DFT results

sinoite (Si₂ON₂), interstitial hydrogen (Hᵢ)
functional: DD-RSH-CAM
shortest H–N bond length, q = +1: 1.02 Å
shortest H–Si bond length, q = -1: 1.52 Å

monoclinic Al7 N8 Sc1 in Cm, interstitial hydrogen (Hᵢ), an ordered alloy
functional: HSE06
shortest H–N bond length, q = +1: 1.04 Å
shortest H–Al bond length, q = -1: 1.77 Å

wurtzite GaN in P6₃mc, interstitial hydrogen (Hᵢ)
functional: r2SCAN
shortest H–N bond length, q = +1: 1.01 Å
shortest H–Ga bond length, q = -1: 1.82 Å

monoclinic Al3 N4 Y1 in Cm, interstitial hydrogen (Hᵢ), an ordered alloy
functional: r2SCAN
shortest H–N bond length, q = +1: 1.03 Å
shortest H–Al bond length, q = -1: 1.76 Å

orthorhombic C1 N4 Si2 in Aea2, interstitial hydrogen (Hᵢ)
functional: r2SCAN
shortest H–N bond length, q = +1: 1.04 Å
shortest H–C bond length, q = -1: 1.11 Å

alpha-Si₃N₄, interstitial hydrogen (Hᵢ)
functional: HSE06
shortest H–N bond length, q = +1: 1.03 Å
shortest H–Si bond length, q = -1: 1.56 Å

h-BN in P6₃/mmc, interstitial hydrogen (Hᵢ)
functional: DD-RSH-CAM
shortest H–N bond length, q = +1: 1.03 Å
shortest H–B bond length, q = -1: 1.20 Å

monoclinic Al7 In1 N8 in Cm, interstitial hydrogen (Hᵢ), an ordered alloy
functional: r2SCAN
shortest H–N bond length, q = +1: 1.02 Å
shortest H–Al bond length, q = -1: 1.75 Å